{"compound": "luzonite Ga0.75Al0.25As", "space_group": "P-43m", "system": "Sc_Ga, ordered alloy", "method": "r²SCAN", "Bader charge of the Sc atom (defect charge 0) [e]": 1.68}
{"compound": "monoclinic YAl3N4", "space_group": "Cm", "system": "Sc_Al, ordered alloy, Wyckoff position 2a, coordinated by 4 N at an average distance of 1.95 Å", "method": "r²SCAN", "Bader charge of the Sc atom (defect charge 0) [e]": 1.89}